At the r²SCAN + SOC level, hole-type charge carriers in InAlTeO₆ (P3̄1c) (remark: The holes are so heavy that they may hop rather than move in bands, which the calculation assumes) shows an absolute Seebeck coefficient S(T = 600 K) at doping level N = 1e+18 cm⁻³ of 905 μV/K, an absolute Seebeck coefficient S(T = 600 K) at doping level N = 1e+19 cm⁻³ of 707 μV/K, an absolute Seebeck coefficient S(T = 600 K) at doping level N = 1e+20 cm⁻³ of 508 μV/K and an absolute Seebeck coefficient S(T = 600 K) at doping level N = 1e+21 cm⁻³ of 310 μV/K. At the DFT (r2SCAN) level, RhRuF₆ (R3̄) shows a magnetic moment of 0.0 μB per atom.